Calculated properties

When a Cl substitutional on Se (site 6 of 7) in ordered TiPtS₀.₅Se₃.₅ (P3m1) (1 out of 21) is calculated with MS-B86bl, the mean density of states in a window of roughly ±0.4 eV centred on EF is 0.342 states/eV per atom. We ran r²SCAN+rVV10 on Cr₃Rh₅ (Amm2) and found that its mean density of states in a window of roughly ±0.4 eV centred on EF is 1.089 states/eV per atom, its electron spin polarization in an energy window around EF is 48.23 % and its maximum local spin moment is 2.946 μ_B. We ran DFT-r2SCAN on a neutral In vacancy in PdAu₃Cu₂In₃ (P-62m) (27-atom supercell) and found that its mean density of states in a window of roughly ±0.4 eV centred on EF is 0.308 states/eV per atom. We ran r²SCAN+rVV10 on a neutral N vacancy (next to 3 Sc and 3 Ti) in Sc3Ti5N8 (R-3m) (32-atom cell) and found that its mean density of states in a window of roughly ±0.4 eV centred on EF is 0.358 states/eV per atom. When a neutral Mn vacancy in V₃Mn (Pm-3n) (32-atom supercell) is calculated with DFT-HSE06, the mean density of states in a window of roughly ±0.4 eV centred on EF is 0.704 states/eV per atom. We ran DFT (LDA) on A15 Nb3Si (Pm-3n) and found that its mean density of states in a window of roughly ±0.4 eV centred on EF is 1.114 states/eV per atom. When WSi (P4/nmm) is calculated with DFT (LDA), the mean density of states in a window of roughly ±0.4 eV centred on EF is 0.288 states/eV per atom. We ran DFT-r2SCAN on Sc₂TiMnSi₂ (P-4m2) (remark: doubtful) and found that its mean density of states in a window of roughly ±0.4 eV centred on EF is 0.602 states/eV per atom, its electron spin polarization in an energy window around EF is -18.17 % and its maximum local spin moment is 3.162 μ_B. When a vanadium substitutional on Mo in MoNi₅ (F-43m) (12.5% V doping) is calculated with MS-PBEl, the mean density of states in a window of roughly ±0.4 eV centred on EF is 0.962 states/eV per atom. When an Au substitutional on Ni in HfPt₂Ni (P4/mmm) (25% Au doping) is calculated with DFT-PBEsol, the mean density of states in a window of roughly ±0.4 eV centred on EF is 0.507 states/eV per atom. We ran optPBE-vdW on ScZn2Ge (P4/mmm) and found that its mean density of states in a window of roughly ±0.4 eV centred on EF is 0.317 states/eV per atom. We ran HSE12 on a Cs substitutional on Ba in Ba₂P (Cmce) (1 out of 16) and found that its mean density of states in a window of roughly ±0.4 eV centred on EF is 0.374 states/eV per atom. We ran DFT-HSE06 on a Hg substitutional on Ga in Nb₂GaC MAX phase (P6₃/mmc) (1 out of 8) and found that its mean density of states in a window of roughly ±0.4 eV centred on EF is 0.322 states/eV per atom. We ran HISS on a neutral Zr antisite on the In site in Zr₈In₂C₃N₃ (P-3m1) (48-atom supercell) and found that its mean density of states in a window of roughly ±0.4 eV centred on EF is 0.253 states/eV per atom. When PtSnTe (Pca2₁) is calculated with DFT-HSE06, the mean density of states in a window of roughly ±0.4 eV centred on EF is 0.074 states/eV per atom. We ran DFT-PBEsol on Pt5Ge (C2/m) and found that its mean density of states in a window of roughly ±0.4 eV centred on EF is 0.780 states/eV per atom, its arithmetic mean of the Voigt and Reuss shear moduli is 57.98 GPa, its Young's modulus (Voigt–Reuss–Hill average) is 161.5 GPa, its VRH Poisson's ratio is 0.393, its longitudinal sound velocity vl (polycrystalline) is 4.129 km/s and its isotropic aggregate VS is 1.735 km/s. We ran r²SCAN+D3(BJ)-ATM on a Bi substitutional on Y (site 1 of 2) in Y₆SiS₅ (C2/m) (1 out of 18) and found that its mean density of states in a window of roughly ±0.4 eV centred on EF is 0.325 states/eV per atom. We ran DFT-r2SCAN on a Pb substitutional on Cr (next to 2 Br and 4 Te) in a sheet of ordered CrTeBr₀.₅I₀.₅ (1 out of 12) and found that its mean density of states in a window of roughly ±0.4 eV centred on EF is 0.228 states/eV per atom, its electron spin polarization in an energy window around EF is 45.73 %, its total spin magnetic moment of the cell is 32.77 μ_B and its maximum local spin moment is 3.243 μ_B. We ran r²SCAN+SOC on a neutral Ti vacancy (site 1 of 3) in ordered Hf₀.₆₂₅Ti₀.₃₇₅C (P1) (48-atom supercell) and found that its mean density of states in a window of roughly ±0.4 eV centred on EF is 0.220 states/eV per atom. We ran DFT-PBEsol on a neutral Rh antisite on the Ir site (next to 8 Co and 4 Ni) in Ir₂RhCo₄Ni (P4/mmm) (32-atom supercell) and found that its mean density of states in a window of roughly ±0.4 eV centred on EF is 1.566 states/eV per atom, its electron spin polarization in an energy window around EF is -7.24 % and its maximum local spin moment is 1.141 μ_B. We ran HISS on Ta on a lattice site (14-fold site) in A15 Cr (1 out of 32) and found that its mean density of states in a window of roughly ±0.4 eV centred on EF is 0.386 states/eV per atom. We ran optB88-vdW on Sc₂AgAuAl₂ (P3) and found that its mean density of states in a window of roughly ±0.4 eV centred on EF is 0.427 states/eV per atom. We ran DFT-r2SCAN on a neutral Al vacancy (next to 4 Al and 12 Fe) in ScFe₈Al₃ (P3m1) (36-atom supercell) and found that its mean density of states in a window of roughly ±0.4 eV centred on EF is 0.688 states/eV per atom, its electron spin polarization in an energy window around EF is -34.38 %, its total spin magnetic moment of the cell is 55.42 μ_B and its maximum local spin moment is 2.611 μ_B. When a neutral Ru vacancy (next to 6 Ru and 8 Ti) in ScTi₂Ru₃ (P4/mmm) (54-atom supercell) is calculated with HSEsol, the mean density of states in a window of roughly ±0.4 eV centred on EF is 0.308 states/eV per atom. We ran DFT-r2SCAN on a Ga substitutional on Pt (next to 6 Pt, 3 Rh and 3 Ru) in Ru₃RhPt (P3m1) (25% Ga doping) and found that its mean density of states in a window of roughly ±0.4 eV centred on EF is 0.997 states/eV per atom. We ran v2-sregTM on Ca₂Pd₃AgSb₄ (P-4m2) and found that its mean density of states in a window of roughly ±0.4 eV centred on EF is 0.400 states/eV per atom. We ran v2-sregTM on La₂CoPdGe₂N₂ (P-4m2) and found that its mean density of states in a window of roughly ±0.4 eV centred on EF is 0.387 states/eV per atom. We ran optB86b-vdW on NbWS₃Te (Pmm2) and found that its mean density of states in a window of roughly ±0.4 eV centred on EF is 0.470 states/eV per atom. When a neutral native Ti interstitial in Ti₄Zr₂C₅ (R-3m) (33-atom supercell) is calculated with DFT-PBEsol, the mean density of states in a window of roughly ±0.4 eV centred on EF is 0.524 states/eV per atom. We ran OFR2 on a neutral Ca antisite on the Ir site in CaIr₄Zn₈ (I4/mmm) (26-atom supercell) and found that its mean density of states in a window of roughly ±0.4 eV centred on EF is 0.408 states/eV per atom. When Pb substituting for Sb in Ti7Nb3Ga3Sb3 (P-62m) (1 in 6) is calculated with DFT-PBEsol, the mean density of states in a window of roughly ±0.4 eV centred on EF is 0.804 states/eV per atom. When V substituting for Nb in Nb2MoNi (P4/mmm) (1 in 16) is calculated with r²SCAN+SOC, the mean density of states in a window of roughly ±0.4 eV centred on EF is 0.805 states/eV per atom.